Computed values

CH3CH2O on ruthenium(0001) with a chd precoverage of 1.9 per nm², 1.59 nm² cell, chd: 1,3-cyclohexadiene / rev-vdW-DF2 (remark: this method missed its lab check on clean surfaces; the clean surface's cell may differ in width) / ΔΔE_ads vs. clean surface (positive = weaker binding) 0.18 eV